Calculated properties

With RPBE, we obtain for the Ru monomer on Mo(110) with a quarter of the first-layer atoms replaced by Ni (remark: not checked against measurements; the added element's arrangement is assumed) a hopping diffusion barrier in the easiest direction of 0.702 eV and a barrier for exchange with a surface atom of 1.041 eV.

With HSE06, we obtain for Cd_Al in AlAs (chemical potentials referenced to the elemental phases) (remark: not checked against measurements) a formation energy with Fermi level in mid gap of 1.36 eV, a most stable charge with Fermi level in mid gap of -1 e, a formation energy with Fermi level at valence band top (charge 0) of 1.94 eV and a formation energy with Fermi level at valence band top (charge -1) of 2.41 eV.